DFT results

- In2Al3GaSe4S2, sheet: PET-OMat-S (machine-learned potential) energy of mixing from InGa2Se2S and InAl2Se2S as such sheets -4.607 meV/atom